{"formula": "H-doped SnO2 (P42/mnm, 2.08% of O sites substituted, 1.1×10²¹ cm⁻³)", "case": "periodic array of neutral dopants, at the undoped r2SCAN lattice, no spin-orbit coupling", "xc": "TASK on r2SCAN geometries", "remark": "not checked against measurements", "number of free electrons per dopant": 1}